DFT results

Formula	Case	Theory	Remark	Result
amorphous SiO2 with 4.1 OH per nm²	reaction C10H23Si* + H2O → C10H24OSi + H* at a full inhibitor layer of (dimethylamino)dimethyl(octyl)silane (bound by SiMe2(nOct)(NMe2) + H* → SiC10H23* + C2H7N; 2.8 per nm²), 1.45 nm² cell	rev-vdW-DF2//r²SCAN+rVV10	r2SCAN+rVV10 missed its lab check on layers' densities and losses; one patch of a glass that a learned potential made; the reference surface relaxed to a lower form; the slab has a lower form	activation barrier (from the adsorbed state) 1.03 eV; transition-state energy (relative to the separated reactants) 0.71 eV; reaction energy (from the separated reactants to the adsorbed products) -0.23 eV; reaction energy (from the separated reactants to the separated products) 1.00 eV; desorption energy of the gaseous product 1.23 eV
non-crystalline HfO2 (OH coverage 6.7 nm⁻²) carrying the adduct of O-H* + Ru(cymene)(chd) → O-Ru(cymene)(chd·H)*	reaction Ru(cymene)(chd·H)* + H2 → Ru(chd·H)(H2)* + cymene (with the co-reactant's H-H bond parted), 1.19 nm² supercell	rev-vdW-DF2//r²SCAN+rVV10	not checked against measurements; a lower path may exist; a structure isn't fully relaxed; crowded by its periodic images; one patch of a glass that a learned potential made; the saddle may be that of another motion	activation barrier (from the adsorbed state) 1.41 eV; transition-state energy (relative to the separated reactants) 1.30 eV
TiN(111) + 1 ML O (next-layer N sites) + 1/3 ML H (on O)	reaction Ru(C6H6)(chd) → C12H13Ru* + H* (by C-H scission; Ru(C6H6)(chd) = (benzene)(1,3-cyclohexadiene)ruthenium), 0.93 nm² supercell	rev-vdW-DF2//r²SCAN+rVV10	r2SCAN+rVV10 missed its lab check on barriers; a higher saddle may lie on the way; a structure isn't fully relaxed; other bonds change too	activation barrier (from the adsorbed state) 2.83 eV; transition-state energy (relative to the separated reactants) 2.01 eV
amorphous MoO3 with 4.1 OH per nm² (a model of molybdenum's native oxide)	reaction C4H12NSi* + H2 → C4H13NSi + H* at a full inhibitor layer of bis(dimethylamino)dimethylsilane (bound by SiMe2(NMe2)2 + H* → SiC4H12N* + C2H7N; 2.0 per nm²), 1.46 nm² cell	HSE06-D3(BJ)//r²SCAN+rVV10	r2SCAN+rVV10 missed its lab check on layers' densities and losses; from a constrained structure, not a true saddle; one patch of a glass that a learned potential made	activation barrier (from the adsorbed state) 1.82 eV; transition-state energy (relative to the separated reactants) 1.67 eV